DFT results

At the HSE06 level, F on O's site in amorphous InGaZnO4 of low density (5.24 g/cm³) (at an O site originally bonded to Ga at 1.83 Å, Zn at 1.98 Å, In at 2.05 Å) (remark: a learned potential made the glass; not checked against measurements; one site in one model; includes a lasting rearrangement of the glass) shows an E$_c$ − ε(-/+) of -0.19 eV. According to r²SCAN, an interstitial O$_2$ molecule in amorphous In-Ga-Zn oxide (In:Ga:Zn = 3:2:1) (site: beside a void, form at q = 0: triplet O$_2$, metal bonds: none on the first O, In at 2.39 Å on the second O) (remark: a learned potential made the glass; not checked against measurements, and a related check on crystals missed; one site in one model) has an E$_c$ − ε(2-/0) of 0.50 eV, an E$_c$ − ε(-/0) of 0.58 eV and an E$_c$ − ε(2-/-) of 0.43 eV. At the DD-PBE0 level, chlorine substituting for oxygen in amorphous gallium zinc oxide with Ga:Zn = 5:1 (O site, first coordination shell in the undefected structure: 3 Ga at 1.84, 1.92, 1.96 Å) (remark: a learned potential made the glass; not checked against measurements; one site in one model) shows an E$_c$ − ε(-/+) of 0.11 eV. According to HISS, interstitial O in a non-crystalline In-Ga-Zn mixed oxide (In:Ga:Zn = 10:1:1 by moles of metal) (site whose q = 0 optimized structure is a peroxide, cation distances 2.29 and 2.37 Å (both In) for one O, 2.07 Å (Zn), 2.18 Å (In) and 2.30 Å (In) for the other) (remark: a learned potential made the glass; not checked against measurements, and a related check on crystals missed; a single hole may be bound too weakly; one site in one model) has an E$_c$ − ε(-/0) of 1.17 eV, an E$_c$ − ε(2-/-) of 1.00 eV, an ε(-/0) − E$_v$ of 1.81 eV and an ε(2-/-) − E$_v$ of 1.98 eV. According to DD-PBE0, N on O's site in amorphous In-Ga oxide (In:Ga = 1:2) (at an O site originally bonded to Ga at 1.86 Å, Ga at 1.87 Å, Ga at 2.06 Å) (remark: a learned potential made the glass; not checked against measurements, and a related check on crystals missed; a single hole may be bound too weakly; one site in one model) has an E$_c$ − ε(0/+) of 1.67 eV, an E$_c$ − ε(-/0) of 1.39 eV, an ε(0/+) − E$_v$ of 2.24 eV and an ε(-/0) − E$_v$ of 2.52 eV. According to HSE06 (relaxed in HSE06), N on O's site in amorphous Ga-Zn oxide (Ga:Zn = 2:1) (at an O site originally bonded to Ga at 1.81 Å, Ga at 1.88 Å, Zn at 1.99 Å) (remark: a learned potential made the glass; not checked against measurements, and a related check on crystals missed; one site in one model) has an E$_c$ − ε(0/+) of 1.68 eV, an E$_c$ − ε(-/0) of 1.01 eV, an ε(-/+) − E$_v$ of 2.00 eV, an ε(0/+) − E$_v$ of 1.67 eV and an ε(-/0) − E$_v$ of 2.33 eV.